r²SCAN predicts that PbBrI in P-62m has a heat of formation of -1.01 eV atom⁻¹.
r2SCAN+rVV10+SOC gives Fr2PdH6 in Fm-3m, cubic (remark: doubtful: it includes the strain energy of another functional's geometry) a heat of formation of -0.26 eV atom⁻¹.